First-principles data

- CoH(PF3)4 on the Co/Si-terminated (110) surface of CoSi2: rev-vdW-DF2 largest Co-P bond length inside the adsorbate 2.08 Å, largest F-P bond length inside the adsorbate 1.58 Å, Co–H bond length in the adsorbate 1.50 Å